CaCoF₇Sr in Pnma was studied in r²SCAN+U, where its net magnetization equals 0.00 μB/atom. Within r²SCAN, Pd₈SeZn₂ in P4/mmm is found to have a ħω_p of 4.07 eV, an RMS Fermi velocity of 3.95 ×10⁵ m/s, a ρ_0λ product of 14.1 ×10⁻¹⁶ Ω m², a min. plasma freq. of 4.02 eV, a maximum plasma energy ħω_p of 4.10 eV and a figure of merit ρλ along the optimal transport axis of 13.4 ×10⁻¹⁶ Ω m².